DFT results

* the reaction Ru(cymene)(chd)* + O* → Ru(chd)* + cyclo[C(CH(CH3)2)CHCHC(CH3)(O)CHCH]* on Ru(10-11), chd: 1,3-cyclohexadiene, cymene: p-cymene: harmonic transition-state theory on rev-vdW-DF2 (remark: this method missed its lab check on barriers; the path may rise further; only an estimate, as no saddle converged) log10(k_f/s⁻¹) at 200 °C, per site at unit coverages -5.0, log10(k_f/s⁻¹) at 300 °C, per site at unit coverages -1.8, log10(k_f/s⁻¹) at 400 °C, per site at unit coverages 0.4